Computed values

compound & symmetry & system & theory & remark & result \\
\hline
rhodium monosilicide (RhSi) & Pnma, orthorhombic & N$_\text{i}$ defect, in equilibrium with N$_{2}$ at 1 bar, compound phases excluded & r²SCAN+rVV10 on rescaled r²SCAN geometries & not checked against measurements & log10 of the solubility in N atoms per host atom (100 °C) -31.9; log10 of the solubility in N atoms per host atom (400 °C) -19.9; log10 of the solubility in N atoms per host atom (800 °C) -14.3 \\
ferroelectric orthorhombic hafnium(IV) oxide & - & Mg$_\text{Hf}$-Si$_\text{Hf}$, global-minimum configuration found for each charge state & DD-r²SCAN & not checked against measurements & relaxation volume (charge -3, Fermi level at the valence band top) 6.9 Å³; relaxation volume (charge -3, Fermi level at the conduction band bottom) 1.5 Å³ \\
(010) facet of YF$_{3}$ & - & ligand transfer F* + Al(CH3)3 → CH3* + AlF(CH3)2, which hands CH3 to a top Y atom (originally bonded to 8 F), cell area 1.66 nm² & ωB97M-V//r²SCAN+rVV10 & not checked against measurements & adsorption energy before reaction (negative if bound) -1.20 eV; reaction energy (from the separated reactants to the separated products) 0.80 eV; reaction energy (from the separated reactants to the adsorbed products, before desorption) -1.07 eV; desorption energy of the gaseous product 1.87 eV \\
TiN(100) (clean surface) & - & reaction HfCl4 → HfCl3* + Cl* at a full inhibitor layer of trimethoxy(propyl)silane (bound by Si(nPr)(OMe)3 → SiC5H13O2* + CH3O*; 1.7 per nm²), supercell area of 1.78 nm² & rev-vdW-DF2//r²SCAN+rVV10 & not checked against measurements; from a constrained structure, not a true saddle & transition-state energy (relative to the separated reactants) -1.35 eV; shift of the transition-state energy by the inhibitor (inhibited less uninhibited surface, each at its best site) 0.32 eV \\
single Ir adatom on free-standing graphene containing a reconstructed V2(555-777) divacancy & - & at the energy maximum along the penetration reaction coordinate & r²SCAN+rVV10 & the spin state depends on the k-mesh & Hirshfeld moment of Ir 0.07 μB; net spin moment 0.96 μB \\
W_6 cluster supported on a WSe$_{2}$ monolayer & - & unreacted with the surface & r²SCAN+rVV10 & this method missed its lab check & energy of the heaped or upright form less the flat-lying form -3.00 eV \\
the reaction Al(C2H5)(acac)* → Al(acac)* + C2H5* on Al/Sc-terminated Al3Sc(111) & - & acac: acetylacetonate & harmonic transition-state theory on RPBE//rev-vdW-DF2 & - & log10 of the forward rate constant in s⁻¹ (200 °C) 7.5; log10 of the forward rate constant in s⁻¹ (300 °C) 8.5; log10 of the forward rate constant in s⁻¹ (400 °C) 9.2; log10 of the backward rate constant in s⁻¹ (300 °C, per site at unit coverages) 6.6 \\
Al$_{2}$Fe$_{3}$Si$_{4}$ & Cmcm, orthorhombic & structure optimized with r2SCAN, axes chosen so that b > c > a & r²SCAN + Boltzmann transport with a constant mean free path & this method missed its lab check; so anisotropic that a polycrystal's value can lie far from the mean; numerically unsure, as it hardly conducts in one direction & ordinary weak-field Hall coefficient at 295 K (negative if electron-like) (field along a) 72.5 ×10⁻¹⁰ m³/C; ordinary weak-field Hall coefficient at 295 K (negative if electron-like) (field along b) 4.35 ×10⁻¹⁰ m³/C; ordinary weak-field Hall coefficient at 295 K (negative if electron-like) (field along c) 6.00 ×10⁻¹⁰ m³/C; ordinary weak-field Hall coefficient at 295 K (negative if electron-like) (averaged over directions) 27.6 ×10⁻¹⁰ m³/C \\